Simulation summary

Crystal	Space group	Case	Functional	Remark	Result
rutile TiO2	P42/mnm	Ir on Ti's site, net spin 3 μB at charge +2 and 2 μB at charge +1	HISS	depends on the cell's size; such barriers missed their lab check, and real ones can be far lower	classical barrier for electron capture at charge state +2 (configuration-coordinate diagram) 1.04 eV; ΔEb for e⁻ capture (Marcus), initial charge state +2 1.08 eV
2H-AlN	-	hydrogen-scandium pair (H_i–Sc_Al), M_tot = 1 μ_B at q = 0, M_tot = 0 μ_B at q = -1	DD-r2SCAN	one charge is never the lowest (negative U); such barriers missed their lab check, and real ones can be far lower	classical barrier for electron capture at charge state 0 (configuration-coordinate diagram) 1.23 eV; ΔEb for e⁻ capture (Marcus), initial charge state 0 1.60 eV; classical thermal barrier for hole capture from the 1D configuration-coordinate model, starting charge state -1 0.91 eV; hole capture barrier from Marcus theory (initial charge state -1) 0.32 eV
theta-Al2O3	-	aluminum vacancy (VAl), Al site, CN = 4 (O), d_avg = 1.77 Å, M = 2 μB (q = +1), 3 μB (q = 0)	HISS	the spin is unsure; one vibration describes it poorly; such barriers missed their lab check, and real ones can be far lower	classical thermal barrier for hole capture from the 1D configuration-coordinate model, starting charge state 0 0.15 eV
cubic InP	F-43m	rhodium incorporated on the indium sublattice (RhIn), M_tot = 2 μ_B at q = 0, M_tot = 3 μ_B at q = -1	hybrid DFT (HSE06)	the spin is unsure; from an extrapolated curve; such barriers missed their lab check, and real ones can be far lower	classical thermal barrier for hole capture from the 1D configuration-coordinate model, starting charge state -1 0.52 eV